PBEsol gives the (100) surface of InAl₄PSb₄ [I4̄, no. 82] (d_slab = 4.8 Å) a work function of 4.81 eV.
BEEF-vdW predicts that the (10-10) surface of Ca3PdIn3Sn2 [P-62m] (19.6 Å film) has a work function of 3.62 eV.
LDA predicts that the (111) surface of CaTl₃ [Pm3̄m, no. 221] (d_slab = 16.5 Å) has a work function of 3.77 eV.
r2SCAN+SOC predicts that the (101̄0) surface of La₃Rh₂CuIn₃ [P6̄2m, no. 189] (d_slab = 19.5 Å) has a work function of 2.63 eV.
HSE06 gives the (010) surface of Ti5NbCo6 [Immm] (9.7 Å film) a work function of 3.89 eV.
BEEF-vdW predicts that the (100) surface of Y₃CuO [Cmcm, no. 63] (d_slab = 5.3 Å) has a work function of 3.04 eV.
LDA predicts that the (100) surface of ordered SnS₀.₂Se₀.₈ [I4/mmm, no. 139] (d_slab = 6.3 Å) (remark: doubtful) has a work function of 4.45 eV.
HSE06 predicts that the (010) surface of Hf₅TaC₆ [C2/m, no. 12] (d_slab = 9.7 Å) has a work function of 3.16 eV.